First-principles data

aluminum nitride in P6₃mc, #186, ordered alloy with tin at a site fraction x = 1/8 on the aluminum sublattice, wurtzite structure, neutral Al₇SnN₈ supercell, space group Cm, uniaxial tension along [0001], all other stress components relaxed; r²SCAN (remark: the cell distorts with no load, and only one orientation of that was followed); transverse strain along [1̄21̄0] at 1% tensile strain: -0.2 %; transverse strain along [1̄21̄0] at 2.5% tensile strain: -0.4 %; transverse strain along [1̄21̄0] at 5% tensile strain: -0.6 %; transverse strain along [1̄21̄0] at 7.5% tensile strain: -0.8 %; transverse strain along [1̄21̄0] at 10% tensile strain: -1.1 %; transverse strain along [1̄21̄0] at 11.2% tensile strain: -1.1 %